Calculated properties

Crystal, Space group, System, Method, net spin moment [Bohr magnetons per atom]
Fe2Co3Pt3, P4mm, +1% uniaxial strain along [100], DFT-LDA, 1.42
Ag2MnVF7, Imma, -, PBE+U, 0.64